Simulation summary

We ran DFT-PBEsol on intermetallic Zr₅NbFe₃Zn₃ (No. 35) (remark: doubtful: the cell and its end members may not have kept one structure) and found that its energy of mixing from Nb2FeZn and Zr2FeZn in the P4/mmm structure is 8.096 meV/atom.